When Ba4PoTe3 (Pm-3m) is calculated with r2SCAN meta-GGA, the hole mass (harmonic mean over directions) is 0.402 m_e, the highest zone-centre vibration of the computed cell is 96.89 cm⁻¹ and the energy of mixing from BaPo and BaTe in the Fm-3m structure is 2.934 meV/atom. When RbHg2InSe4 (No. 23) is calculated with r2SCAN+rVV10 (remark: doubtful), the hole mass (harmonic mean over directions) is 1.364 m_e. We ran DFT (PBEsol) on AgRbK2OI2 (No. 107) (remark: doubtful) and found that its hole mass (harmonic mean over directions) is 2.752 m_e. We ran DFT (PBEsol) on ScAsS3 (No. 161) and found that its hole mass (harmonic mean over directions) is 1.259 m_e, its shear modulus (Hill average) is 16.77 GPa, its Young's modulus (Hill average) is 40.93 GPa, its elastic constant C11 is 51.05 GPa and its elastic constant C12 is 20.14 GPa. When Li2PbGeSe2S2 (Fmm2) is calculated with MS0, the hole mass (harmonic mean over directions) is 0.472 m_e and the energy of mixing from Li2PbGeSe4 and Li2PbGeS4 in the I-42m structure is 6.296 meV/atom. When CsRbThPbS4 (P2/m) is calculated with r2SCAN meta-GGA, the hole mass (harmonic mean over directions) is 0.687 m_e, the highest zone-centre vibration of the computed cell is 288.6 cm⁻¹ and the energy of mixing from Rb2ThPbS4 and Cs2ThPbS4 in the P2/m structure is -5.353 meV/atom. When Cd6HgSe3Te4 (R3m) is calculated with r2SCAN meta-GGA, the hole mass (harmonic mean over directions) is 0.179 m_e. When MgAu2SiSe4 (No. 31) is calculated with HSE06 hybrid DFT (remark: doubtful), the hole mass (harmonic mean over directions) is 0.633 m_e. When YPO2S (No. 156) is calculated with r2SCAN+rVV10 (remark: doubtful), the hole mass (harmonic mean over directions) is 1.381 m_e. We ran DFT (PBEsol) on CsHF (C2/m) (remark: doubtful) and found that its hole mass (harmonic mean over directions) is 2.022 m_e. When KRb3BeP2 (No. 160) is calculated with DFT-LDA, the hole mass (harmonic mean over directions) is 1.742 m_e and the energy of mixing from Rb4BeP2 and K4BeP2 in the R-3m structure is 6.130 meV/atom. When Ba2Ag5BiSe3S3 (No. 8) is calculated with r2SCAN meta-GGA, the hole mass (harmonic mean over directions) is 1.000 m_e, the highest zone-centre vibration of the computed cell is 296.3 cm⁻¹ and the energy of mixing from Ba2Ag5BiS6 and Ba2Ag5BiSe6 in the C2/m structure is 7.01 meV/atom.